Simulation summary

Formula; Symmetry; Case; Method; Result
rhombohedral Ag2Cr3TaS8; R-3m; 120° spin configuration; DFT (LDA); "largest atomic spin magnetic moment 2.452 μB; total energy with respect to the solution started from parallel spins 21.55 meV per Cr atom"
RbCrSe2O8; P-3; on the lattice of RbCrS2O8; mBJ; largest atomic spin magnetic moment 2.741 μB
RaMnWO6; P312; at 6 GPa; HSE12s; largest atomic spin magnetic moment 3.048 μB
tetragonal Fe4Ni3; I4/mmm; -; DFT-PBEsol; largest atomic spin magnetic moment 2.389 μB